DFT results

clean TiN(100) surface, surface Ti atom (bonded to 5 N, and to Br of the adsorbate; level with the adsorbate-free surface's top heavy atom; one of 4 alike) beside intact adsorbed SiBr4, areal coverage of 0.86 per square nanometer by r²SCAN ΔSCF on r²SCAN+rVV10 geometries (remark: its lab check passed, but had no case like this; partly dissociated, with a bond stretched by over 18%; its calibration, in a metal, may not carry over; at best metastable, as a reacted form is lower) → Ti 2p3/2 core-level binding energy relative to E_F (calibrated against one experimental peak) 454.93 eV